First-principles data

BiGa₈Ge₃Br₃₂ (No. 12)
functional: rev-vdW-DF2
remark: the magnetic order is undecided
magnetization M: 0.02 μB/atom

Ca₃EuTi₈F₄₀ (No. 8)
functional: PBE0
formation energy: -3.70 eV per atom

YPdAg (Cmcm), (130) surface
functional: r2SCAN
work function φ: 3.53 eV

MnCuAs (Pnma)
functional: r2SCAN
calculated band gap: 0.09 eV

K₄Hf₅O₁₂ (No. 164)
functional: r2SCAN
magnetization M: 0.00 μB/atom

α-NbO2 (I41/a), interstitial Cl
functional: r2SCAN
volume change on inserting one Cl atom: 8.6 Å^3
net cell magnetic moment change ΔM for one added Cl atom: 1 μ_B

SiS2 (P63mc)
functional: vdW-DF-cx
mass density: 2.82 g/cm³
energy relative to competing phases: 24 meV atom⁻¹
measured: SiS2 (orthorhombic, Ibam): density 2.02 g/cm³

Rh₃Pt (No. 139)
functional: r2SCAN
formation energy: -0.02 eV per atom

As₂SeS₂ (No. 14)
functional: r2SCAN+rVV10
mass density: 4.00 g/cm³
energy relative to competing phases: -8 meV atom⁻¹
energy of cohesion: 3.17 eV per atom

Gd₁₅LuBi₁₆O₄₈ (No. 146)
functional: r2SCAN
mass density: 8.72 g/cm³
energy relative to competing phases: 83 meV atom⁻¹
energy of cohesion: 5.42 eV per atom

Hf₂GaC (No. 194)
functional: r2SCAN
mass density: 11.24 g/cm³
energy relative to competing phases: 19 meV atom⁻¹
energy of cohesion: 6.69 eV per atom
Fermi-level density of states: 0.25 per eV per atom

MnCr₂Se₄ (No. 12)
functional: r2SCAN
shear modulus: 36 GPa
modulus of elasticity: 91 GPa

MgCdZn₂S₄ (No. 121)
functional: r2SCAN+rVV10, without spin-orbit coupling, over all directions
average electron effective mass: 0.22 mₑ

Ca₃Ag₂Al₇ (No. 166)
functional: r2SCAN
shear modulus: 46 GPa
modulus of elasticity: 114 GPa

Ta₃Ru₅B₂ (No. 127), hydrogen at an interstitial site
functional: r2SCAN
single-atom hydrogen binding energy in the host: -0.55 eV
volume change on inserting one H atom: 2.4 Å^3
net cell magnetic moment change ΔM for one added H atom: 0.00 μ_B

SrHf₁₅Ge₁₆ (No. 8), spin-restricted
functional: r2SCAN
calculated band gap: 0.00 eV

SrY₂S₄ (No. 62)
functional: HISS
band gap calculated with HISS: 3.21 eV
calculated excess of the smallest direct bandgap over the fundamental bandgap at the HISS level: 0.00 eV
measured: band gap 3.1 eV (orthorhombic)

Pt₃SnBi₅ (No. 10)
functional: r2SCAN
shear modulus: 34 GPa
modulus of elasticity: 90 GPa

Ba3CeCr2O9 (P-3m1)
functional: r2SCAN
shear modulus: 86 GPa
modulus of elasticity: 218 GPa

Mg2InSbN4 (Pmn21)
functional: r2SCAN+rVV10
mean time between polar phonon emissions by a hot electron: 13.3 fs
power loss per hot electron to polar optical phonons: 5.932 eV/ps
m_e* (hot electrons): 0.193 mₑ
Pekar factor 1/ε_∞ − 1/ε_0 for hot-carrier cooling: 0.0775

Ti₆PdZn (No. 200)
functional: r2SCAN
mass density: 5.92 g/cm³
energy relative to competing phases: 10 meV atom⁻¹
energy of cohesion: 4.44 eV per atom
Fermi-level density of states: 1.00 per eV per atom

AgAsO₃ (No. 148)
functional: a search for surface states (r2SCAN)
remark: may differ on a face or cut of like energy
calculated in-gap extent of unoccupied surface states below the bulk CBM: 0.00 eV
calculated extent of occupied surface states into the band gap: 0.00 eV
calculated total extent of surface states into the band gap: 0.00 eV

Zr₈C₂O (No. 12)
functional: r2SCAN+rVV10
mass density: 6.45 g/cm³
energy relative to competing phases: 64 meV atom⁻¹
energy of cohesion: 6.92 eV per atom
Fermi-level density of states: 0.48 per eV per atom

AgZn₂GaS₄ (No. 121), (110) surface
functional: r2SCAN+rVV10
depth of the conduction band minimum below the vacuum level in semilocal DFT: 4.17 eV
semilocal IP: 6.22 eV